Calculated properties

crystal, space group, case, functional, remark, result
W4N3, "I4/mmm, #139", under 4 GPa pressure, DFT (r2SCAN), -, relative volume change -1.111 %
TaNb3C4, "C2/m, #12", under 3 GPa pressure, DFT (PBEsol), -, average DOS within approximately ±0.2 eV of the Fermi level 0.351 states/eV per atom
InGe2SbTe5, "P3m1, #156", -, rev-vdW-DF2, -, atomic volume 30 Å3/atom
bismuth iron oxide, "R3c, #161", under biaxial strain of +0.5% in the (0001) plane, DFT (PBEsol), not the ground state, out-of-plane strain normal to (0001) -0.408 %
PbSnSbBi, "R3m, #160", under 1.5 GPa pressure, DFT (PBE), doubtful, mean carrier speed at the Fermi energy 8.549 10⁵ m/s
CuGaSiO4, "Cc, #9", under biaxial strain of +1.5% in the (001) plane, optB88-vdW, -, conduction-band effective mass 1.43 m_e
B6As5N, "P31m, #157", -, GFN1-xTB (tight binding), -, m_h* (harmonic average over directions) 0.326 m_e; VRH shear modulus G 150.9 GPa; isotropic Young's modulus in the Voigt–Reuss–Hill (VRH) scheme 354.3 GPa; elastic stiffness constant C11 405.3 GPa; elastic stiffness constant C12 85.97 GPa
Fe5Ni, "Cmmm, #65", under 7.5 GPa pressure, DFT (PBEsol), -, atomic volume 11 Å3/atom